According to r2SCAN with a full core hole, an O atom (neighbours In at 2.08 Å (which has 4 O), In at 2.18 Å (5 O), In at 2.28 Å (6 O), In at 2.33 Å (5 O); 2.65 Å from the defect) at an O vacancy (charge +2; the missing O was bonded to 3 In and 1 Ga; nearest metals In at 1.7 Å, Ga at 2.5 Å, In at 2.5 Å, In at 2.6 Å and Zn at 3.0 Å) in low-density non-crystalline InGaZnO4 (mass density 5.53 g/cm³) (remark: such values missed their lab check; a learned potential made the glass; includes a lasting rearrangement of the glass) has a chemical shift of the O K absorption edge onset vs. the same atom with the defect absent of 0.37 eV and a centre-of-gravity shift of the O K-edge absorption spectrum with respect to the same atom in the defect-free cell of -0.10 eV.